r2SCAN predicts that Y2AlCr2F15 [R-3] has a modulus of rigidity (G) of 29 GPa and a Young modulus of 57 GPa.
r2SCAN+U gives fresnoite-type Rb2V3O8 a modulus of rigidity (G) of 22 GPa and a Young modulus of 56 GPa.
r2SCAN predicts that Hf12Al4C7 [P-3m1] has a modulus of rigidity (G) of 114 GPa and a Young modulus of 278 GPa.
r2SCAN gives YSc2Ge6SbTe12 [C2/m] a modulus of rigidity (G) of 24 GPa and a Young modulus of 58 GPa.
r2SCAN gives ZrW3O8 [P63mc] a modulus of rigidity (G) of 78 GPa and a Young modulus of 204 GPa.
r2SCAN+rVV10 predicts that SrCaTeSe [P63mc] has a modulus of rigidity (G) of 28 GPa and a Young modulus of 70 GPa.
r2SCAN+rVV10 gives Li2SnTe3 [C2/m] a modulus of rigidity (G) of 19 GPa and a Young modulus of 46 GPa.
r2SCAN gives Ba6Y6RhPd24Zn8 [Amm2] a modulus of rigidity (G) of 33 GPa and a Young modulus of 88 GPa.